Computed values

With HSE, we obtain for As on O's site in monoclinic ZrO2 (space group P21/c) (threefold O site, charge +5, As relaxed off the site, like an interstitial beside a vacancy) a distance from As to Zr (the 2nd nearest Zr among the neighbors of As and of its starting site) of 3.00 Å, a stretching force constant between As and Zr (the 2nd nearest Zr among the neighbors of As and of its starting site) of 6.1 eV/Å², a distance from As to Zr (the 3rd nearest Zr among the neighbors of As and of its starting site) of 3.19 Å, a stretching force constant between As and Zr (the 3rd nearest Zr among the neighbors of As and of its starting site) of 3.4 eV/Å², a distance from As to O (the 6th nearest O among the neighbors of As and of its starting site) of 3.20 Å and a stretching force constant between As and O (the 6th nearest O among the neighbors of As and of its starting site) of -0.9 eV/Å².